## Ni3Hf on ZrO2
DFT (r2SCAN) results
remark: a learned potential made the glass; this method failed a lab check: effective work function on HfO₂
Φm,eff: 4.016 eV

## crystalline Ag3Cu on ZrO2, with 4.5 O/nm² at the interface
DFT (r2SCAN) results
remark: a learned potential made the glass; this method failed its lab check
Φm,eff: 5.767 eV

## crystalline ScVN2 on amorphous Al2O3 with 2 O/nm² between them
DFT (r2SCAN) results
remark: a learned potential made the glass; this method failed its lab check
Φm,eff: 4.269 eV

## crystalline TiAlC2 on Al2O3, with 4.5 O/nm² at the interface
DFT (r2SCAN) results
remark: a learned potential made the glass; this method failed its lab check
Φm,eff: 3.881 eV